- gaseous MoBr2(CO)4, name: dibromotetracarbonylmolybdenum: binary-encounter-Bethe (BEB) theory on G0W0 levels//ωB97X-D3(BJ) (remark: not checked against measurements) peak electron-impact TICS 25.9 Å², E(σ_max) for electron-impact ionization 74 eV
- SrF₂ (Fm-3m), (111) cleavage, C1 (fluorite) crystal structure: DFT-r2SCAN (remark: this method missed its lab check; leaves out plastic flow and lattice trapping) mode I Griffith fracture toughness 0.296 MPa m^0.5